First-principles data

According to HSE, S_O (site 2 of 2) in rhombohedral MgIn₂GeO₆ (R3, rhombohedral) (1 of 24 replaced) has a lattice constant a of 5.289 Å, a lattice constant c of 14.07 Å, a mean distance from the doped site to its 4 nearest neighbours of 2.362 Å and a change in volume per atom of 3.683 %. According to r²SCAN, monoclinic intermetallic NbW₂Mo₈ (C2/m, monoclinic) has a lattice constant a of 13.05 Å, a lattice constant b of 4.475 Å, a lattice constant c of 6.897 Å, a density of 11.68 g/cm³, a mean distance to the nearest neighbour of 2.720 Å and a β of the conventional cell of 120.0 °. At the BEEF-vdW level, a neutral Zr-on-Pd antisite (site 1 of 5) in ScZr3Pd12 (P4/mmm) (32-atom cell) shows a density of states within about 0.4 eV of the Fermi level of 0.347 states/eV per atom. According to GGA-PBEsol, hexagonal calcium copper germanide (Ca₂Cu₃Ge) (P6₃/mmc, hexagonal) has a density of states within about 0.4 eV of the Fermi level of 0.404 states/eV per atom. According to GGA-PBEsol, Fe9Al2Ga (P-3m1) has a bulk modulus of 183 GPa. At the HSE level, Sc_Y in hexagonal yttrium platinum phosphide (YPtP) (P-6m2, hexagonal) (1 of 12 replaced) (remark: doubtful: it includes the strain energy of another functional's geometry) shows a substitution energy of 0.66 eV. According to HSE, S_Cl (site 2 of 4) in rhombohedral silver chloride (R3m, rhombohedral) (1 of 16 replaced) (remark: doubtful) has a net spin moment of the cell of 1 μB. At the HSE level, triclinic intermetallic W₂Mo₁₃ (P-1, triclinic) shows a density of states within about 0.4 eV of the Fermi level of 0.446 states/eV per atom.